DFT results

Nb5Te4 (I4/m), substitutional selenium impurity at the tellurium site, 1-in-12 replacement
functional: DFT-r2SCAN
near-Fermi-level density of states (DOS, window half-width ≈ 0.4 eV): 0.595 states/eV per atom

TiNi5 (Cmmm), (010) surface, 15.8 Å film
functional: DFT-PBEsol
near-Fermi-level density of states (DOS, window half-width ≈ 0.2 eV): 1.097 states/eV per atom

NiCo7 (Fm-3m)
functional: MEAM (force field)
polycrystalline shear modulus in the Voigt-Reuss-Hill approximation: 92.77 GPa
polycrystalline Young's modulus (Hill): 242.6 GPa
C11: 308.6 GPa
C12: 161.0 GPa
C44: 108.1 GPa
frequency of the highest optical mode at Γ in the computed cell: 275.7 cm-1

Rh6CaGe3Sb (P-6m2), substitutional silicon impurity at the germanium site, 1-in-9 replacement
functional: BEEF-vdW
remark: doubtful: it includes the strain energy of another functional's geometry
energy of substitution: -0.48 eV

Zn2NiFe(110) surface (P4/mmm), 5.5 Å thick layer
functional: HSE12s
computed VBM–CBM gap: 0.00 eV

Ni2Pd3 (C2/c)
functional: vdW-DF-C09
total magnetic moment per atom: 0.50 μ_B/atom

NiTi2ZrSi4 (Pm)
functional: DFT-HSE06
near-Fermi-level density of states (DOS, window half-width ≈ 0.4 eV): 0.378 states/eV per atom

Ba4SbTe2Cl (I4/mmm), (100) surface, 13.7 Å film
functional: N12
E_vac − E_VBM: 2.97 eV

Au3Ge2(010) surface (P-1), 21.0 Å thick layer
functional: vdW-DF3-opt2
work function φ: 4.69 eV

Tl2Au4S3 (Pmmn), neutral S-on-Au antisite (site 1 of 2), 36-atom cell
functional: DFT-r2SCAN
total magnetic moment per cell: 1 μ_B
highest spin magnetic moment among all atomic sites: 0.242 μ_B

Al2PtNiO8 (Pmmm)
functional: DFT (LDA)
remark: doubtful: it includes the strain energy of another functional's geometry
E_form: -1.77 eV/atom

CuMg2Ca2, (11-20) slab, film thickness ~8 Å, plane indexed on the ordered lattice
functional: AM05
near-Fermi-level density of states (DOS, window half-width ≈ 0.2 eV): 0.756 states/eV per atom

Zn3HgSSe3(010) surface (Cm), 10.0 Å thick layer
functional: DFT (LDA)
electron affinity (EA): 4.62 eV

FeNaFr2Cl6(110) surface (Fm-3m), 14.6 Å thick layer
functional: DFT-HSE06
electron affinity (EA): 4.69 eV

ZnAgPdBa (R3m)
functional: AM05
average volume per atom: 24.2 A^3/atom

ZnBeTe2(110) surface (I-42d), 10.3 Å thick layer
functional: DFT-HSE06
computed VBM–CBM gap: 2.55 eV